Within B3LYP-D4/C-PCM, the intermediate in the aqueous cleavage of the Ge-Ge bond of GeH2(OH)-GeH3 (a cluster model of germanium) by water (helped by H3PO4) (3 further explicit waters, etchant at 1 mol/L, direct path with no adduct; at this point: with the bond broken and a new group on the center) is found to have a Ge–Ge distance to the leaving group of 4.169 angstrom.